* B6N3Sb2P (P31m): DFT-PBE (remark: doubtful: the cell and its end members may not have kept one structure) energy of mixing ΔE_mix (reference states: B₂NP and B₂NSb, both in space group P3m1) 51.38 meV atom⁻¹